Simulation summary

crystal; system; method; remark; result
adsorbed layer of CH₂CHCH₂ on Si-terminated MnP-type RhSi(011), indexed with b < a < c; slab area 1.58 × 10⁻¹⁴ cm² per cell; rev-vdW-DF2; not checked against measurements; "ΔEf per adsorbate at 0.6 nm^-2 vs. CH₄(g) and H₂(g), mean 2.16 eV; ΔEf per adsorbate at 1.9 nm^-2 vs. CH₄(g) and H₂(g), mean 2.20 eV; ΔEf per adsorbate at 2.5 nm^-2 vs. CH₄(g) and H₂(g), mean 2.24 eV; ΔEf per adsorbate at 3.8 nm^-2 vs. CH₄(g) and H₂(g), mean 2.36 eV; ΔEf per adsorbate at 4.4 nm^-2 vs. CH₄(g) and H₂(g), mean 2.40 eV; ΔEf per adsorbate at 5.1 nm^-2 vs. CH₄(g) and H₂(g), mean 2.51 eV"
layer of Co adatoms on the Co/Si-terminated (100) surface of CoSi; slab area 1.17 × 10⁻¹⁴ cm² per cell; rev-vdW-DF2; "not checked against measurements; at best metastable in rev-vdW-DF2; lies above a mixture of thinner and denser layers in rev-vdW-DF2; may be far too high, as forms that rebuild the surface were set aside"; E_form per adsorbate (mean, 15.4 nm⁻², μ_Co = bulk Co) 0.49 eV
adlayer of Cp on Al/Rh-terminated RhAl(110); slab area 1.77 × 10⁻¹⁴ cm² per cell; rev-vdW-DF2; not checked against measurements; ΔEf per adsorbate at 4.0 nm^-2 vs. CH₄(g) and H₂(g), mean 5.26 eV
an adlayer of (CH3)3CN on Mo/N-terminated β-Mo2N(001); 1.08 nm² cell; rev-vdW-DF2; "not checked against measurements; a forced packing, past saturation"; "mean formation energy per adsorbate at 4.6 per nm², referenced to CH₄(g), NH₃(g) and H₂(g) 2.52 eV; mean formation energy per adsorbate at 5.6 per nm², referenced to CH₄(g), NH₃(g) and H₂(g) 3.41 eV"